{"compound": "Na2Li2TiO4", "space_group": "C2/m, #12", "method": "PBEsol", "formation energy [eV/atom]": -2.28}